First-principles data

| compound | system | theory | remark | result |
|---|---|---|---|---|
| freestanding HfO2 membrane with (-101) faces and 8 cation layers, derived from the monoclinic P21/c polymorph | 35 Å² surface cell, 3 NH3 added to each of the top and bottom faces | r²SCAN+rVV10 | not checked against measurements | surface stress f along the 5.18 Å cell axis (f > 0 for tension) 1.51 N/m; diagonal component of the surface stress tensor perpendicular to the 5.18 Å lattice vector (tension taken as positive) 1.66 N/m; absolute in-plane shear surface stress parallel to the 5.18 Å cell edge 0.01 N/m |
| amorphous SiO2 with 1.4 free OH per nm² | reaction Si(HCOO)* + HCOOH(g) → Si(HCOO)2* + H* (on O) at a top Si atom (originally bonded to 4 O), 1.45 nm² cell | RPBE//r²SCAN+rVV10 | not checked against measurements; a state may be metastable; another Si also takes a fifth neighbour, which the equation doesn't show; one patch of a glass that a learned potential made; the site is in a strained three-membered ring; the surface is metastable, as it has a lower form | reaction energy of the ligand's uptake 0.03 eV |